{"compound": "beta-Ga2O3", "space_group": "C2/m", "system": "Li on Ga's site next to S on O's site, charge +1, spin 1/2, on the Ga site with 4 O at a mean 1.84 Å and the O site with 3 Ga at a mean 1.91 Å, about C1 symmetry, nucleus: O with 1 Li at 1.79 Å and 2 Ga at 1.79 to 1.84 Å, 2.78 Å from the atom with the most spin", "method": "HSE06", "remark": "this charge is never the stable one", "isotropic ¹⁷O hyperfine constant A_iso [MHz]": -8.65, "¹⁷O dipolar hyperfine coupling T (A∥ = a_iso + 2T) [MHz]": -5.31, "quadrupolar coupling constant χ of oxygen-17 [MHz]": -5.74, "η_EFG": 0.64, "site spin magnetisation (Voronoi-cell integration) [electrons]": 0.031, "local s-channel spin population (PAW-sphere projection) [electrons]": 0.001}
{"compound": "alpha-Al2O3", "space_group": "R-3c", "system": "Ga on Al's site next to a vacancy of Al, charge 0, spin 3/2, about C1 symmetry, nucleus: O with 4 Al at 1.86 to 2.07 Å, 5.56 Å from the atom with the most spin", "method": "PBEsol on HSE06 geometries", "remark": "a state with opposed spins is lower; the ground state is unsure", "isotropic ¹⁷O hyperfine constant A_iso [MHz]": -8.27, "¹⁷O dipolar hyperfine coupling T (A∥ = a_iso + 2T) [MHz]": -8.59, "quadrupolar coupling constant χ of oxygen-17 [MHz]": 3.31, "site spin magnetisation (Voronoi-cell integration) [electrons]": 0.157}
{"compound": "B1 MgO", "system": "Ti_Mg-Sc_Mg associate, charge +1, spin 1, about C2v symmetry, nucleus: O with 1 Sc at 2.10 Å and 5 Mg at 2.13 to 2.14 Å, 3.6 Å from the atom with the most spin, mean of 2 alike", "method": "PBEsol on HSE06 geometries", "isotropic ¹⁷O hyperfine constant A_iso [MHz]": 0.12, "¹⁷O dipolar hyperfine coupling T (A∥ = a_iso + 2T) [MHz]": -0.38, "quadrupolar coupling constant χ of oxygen-17 [MHz]": 0.54, "site spin magnetisation (Voronoi-cell integration) [electrons]": 0.006}
{"compound": "monoclinic HfO2", "space_group": "P2_1/c", "system": "Li_i-Ti_Hf associate, charge -1, spin 1, about C1 symmetry, nucleus: O with 2 Hf at 2.00 to 2.08 Å, 1 Li at 2.07 Å and 1 Ti at 2.19 Å, 2.19 Å from the atom with the most spin", "method": "DD-PBE0 on HSE06 geometries", "isotropic ¹⁷O hyperfine constant A_iso [MHz]": 2.22, "¹⁷O dipolar hyperfine coupling T (A∥ = a_iso + 2T) [MHz]": -0.74, "quadrupolar coupling constant χ of oxygen-17 [MHz]": -0.71, "site spin magnetisation (Voronoi-cell integration) [electrons]": 0.033}
{"compound": "monoclinic ZrO2", "space_group": "P21/c", "system": "C on O's site next to Ga on Zr's site, charge +2, spin 1/2, on the O site with 3 Zr at a mean 2.09 Å, about C1 symmetry, nucleus: O with 1 C at 1.34 Å and 2 Zr at 2.10 to 2.40 Å, 1.34 Å from the atom with the most spin", "method": "r2SCAN on HSE06 geometries", "remark": "in a test radical the isotropic part was over 25% off the all-electron value", "isotropic ¹⁷O hyperfine constant A_iso [MHz]": -20.5, "¹⁷O dipolar hyperfine coupling T (A∥ = a_iso + 2T) [MHz]": -18.5}
{"compound": "h-BN", "space_group": "P63/mmc", "system": "O on N's site next to O on N's site, at the measured lattice, charge +1, spin 1/2, about Cs symmetry, nucleus: O with 3 B at 1.45 to 1.56 Å, part of the defect, 1.56 Å from the atom with the most spin, mean of 2 alike", "method": "DD-PBE0 on HSE06 geometries", "isotropic ¹⁷O hyperfine constant A_iso [MHz]": -66.7, "¹⁷O dipolar hyperfine coupling T (A∥ = a_iso + 2T) [MHz]": -6.74, "quadrupolar coupling constant χ of oxygen-17 [MHz]": 5.72, "site spin magnetisation (Voronoi-cell integration) [electrons]": 0.053}
{"compound": "ordered Hf0.5Zr0.5O2", "space_group": "Pc", "system": "W_Hf-F_O associate, polar orthorhombic phase, Hf and Zr in alternate (001) planes, charge +1, spin 1, on the O site with 2 Hf and 1 Zr at a mean 2.11 Å, about C1 symmetry, nucleus: O with 1 W at 2.07 Å, 2 Zr at 2.14 to 2.26 Å and 1 Hf at 2.24 Å, 2.07 Å from the atom with the most spin", "method": "PBEsol on HSE06 geometries", "isotropic ¹⁷O hyperfine constant A_iso [MHz]": 0.74, "¹⁷O dipolar hyperfine coupling T (A∥ = a_iso + 2T) [MHz]": 2.71, "quadrupolar coupling constant χ of oxygen-17 [MHz]": -2.48, "site spin magnetisation (Voronoi-cell integration) [electrons]": 0.072}
{"compound": "cubic Y2O3", "space_group": "Ia-3", "system": "Si on Y's site, charge 0, spin 1/2, on the Y site with 6 O at a mean 2.28 Å, about C1 symmetry, nucleus: O with 4 Y at 2.23 to 2.30 Å, 4.26 Å from the atom with the most spin, mean of 2 alike", "method": "r2SCAN on HSE06 geometries", "remark": "this charge is never the stable one; in a test radical the isotropic part was over 25% off the all-electron value", "isotropic ¹⁷O hyperfine constant A_iso [MHz]": -19.3, "¹⁷O dipolar hyperfine coupling T (A∥ = a_iso + 2T) [MHz]": -3.64}
{"compound": "rutile GeO2", "space_group": "P42/mnm", "system": "N on O's site next to N on O's site, charge +1, spin 1/2, about C1 symmetry, nucleus: O with 3 Ge at 1.87 to 1.92 Å, 2.46 Å from the atom with the most spin", "method": "DD-PBE0 on HSE06 geometries", "remark": "this charge is never the stable one", "isotropic ¹⁷O hyperfine constant A_iso [MHz]": 1.30, "¹⁷O dipolar hyperfine coupling T (A∥ = a_iso + 2T) [MHz]": -11.0, "quadrupolar coupling constant χ of oxygen-17 [MHz]": 7.18, "site spin magnetisation (Voronoi-cell integration) [electrons]": 0.058}
{"compound": "sinoite (Si2N2O)", "system": "P_Si-Al_Si associate, charge +1, spin 1/2, about C1 symmetry, nucleus: O with 2 Si at 1.61 to 1.64 Å, 2.65 Å from the atom with the most spin", "method": "PBEsol on HSE06 geometries", "isotropic ¹⁷O hyperfine constant A_iso [MHz]": -5.25, "¹⁷O dipolar hyperfine coupling T (A∥ = a_iso + 2T) [MHz]": -4.81, "quadrupolar coupling constant χ of oxygen-17 [MHz]": -4.58, "site spin magnetisation (Voronoi-cell integration) [electrons]": 0.027}
{"compound": "HfSiO4", "space_group": "I4_1/amd", "system": "H_i-B_Si associate, charge +1, spin 1/2, about C1 symmetry, nucleus: O with 1 Si at 1.63 Å and 2 Hf at 2.09 to 2.33 Å, 2.87 Å from the atom with the most spin", "method": "PBEsol on HSE06 geometries", "isotropic ¹⁷O hyperfine constant A_iso [MHz]": -2.73, "¹⁷O dipolar hyperfine coupling T (A∥ = a_iso + 2T) [MHz]": -4.31, "site spin magnetisation (Voronoi-cell integration) [electrons]": 0.026}
{"compound": "ZrSiO4", "space_group": "I41/amd", "system": "vacancy of O, charge +1, spin 1/2, about Cs symmetry, nucleus: O with 1 Si at 1.66 Å and 2 Zr at 2.16 to 2.27 Å, 3.92 Å from the atom with the most spin", "method": "r2SCAN on HSE06 geometries", "remark": "this charge is never the stable one; in a test radical the isotropic part was over 25% off the all-electron value", "isotropic ¹⁷O hyperfine constant A_iso [MHz]": -7.57, "¹⁷O dipolar hyperfine coupling T (A∥ = a_iso + 2T) [MHz]": -1.62}
{"compound": "zincite (ZnO)", "system": "Mg_Zn-Ag_Zn associate, charge 0, spin 1/2, about C1 symmetry, nucleus: O with 3 Zn at 1.94 Å and 1 Ag at 2.29 Å, 2.29 Å from the atom with the most spin", "method": "r2SCAN on HSE06 geometries", "remark": "in a test radical the isotropic part was over 25% off the all-electron value", "isotropic ¹⁷O hyperfine constant A_iso [MHz]": -15.4, "¹⁷O dipolar hyperfine coupling T (A∥ = a_iso + 2T) [MHz]": -12.7}
{"compound": "anatase TiO2", "space_group": "I41/amd", "system": "Co on Ti's site, charge 0, spin 1/2, about C2v symmetry, nucleus: O with 1 Co at 1.77 Å and 2 Ti at 2.00 Å, 1.77 Å from the atom with the most spin", "method": "r2SCAN on HSE06 geometries", "remark": "a lower, rearranged state exists; in a test radical the isotropic part was over 25% off the all-electron value", "isotropic ¹⁷O hyperfine constant A_iso [MHz]": -21.8, "¹⁷O dipolar hyperfine coupling T (A∥ = a_iso + 2T) [MHz]": -31.0}
{"compound": "alpha-quartz SiO2", "system": "O_i-Zr_Si associate, charge +1, spin 1/2, about C1 symmetry, nucleus: O with 1 O at 1.31 Å and 1 Si at 1.71 Å, 1.31 Å from the atom with the most spin", "method": "PBEsol on HSE06 geometries", "isotropic ¹⁷O hyperfine constant A_iso [MHz]": -17.1, "¹⁷O dipolar hyperfine coupling T (A∥ = a_iso + 2T) [MHz]": -59.6, "quadrupolar coupling constant χ of oxygen-17 [MHz]": -12.2, "site spin magnetisation (Voronoi-cell integration) [electrons]": 0.340}
{"compound": "A-type La2O3", "system": "V_O-Al_La associate, charge -2, spin 1, on the O site with 4 La at a mean 2.39 Å, about C1 symmetry, nucleus: O with 4 La at 2.32 to 2.43 Å, 4.65 Å from the atom with the most spin, mean of 2 alike", "method": "DD-PBE0 on HSE06 geometries", "remark": "the ground state is unsure; probably depends on the cell's size", "isotropic ¹⁷O hyperfine constant A_iso [MHz]": -1.21, "¹⁷O dipolar hyperfine coupling T (A∥ = a_iso + 2T) [MHz]": -2.00, "quadrupolar coupling constant χ of oxygen-17 [MHz]": 1.06, "site spin magnetisation (Voronoi-cell integration) [electrons]": 0.080}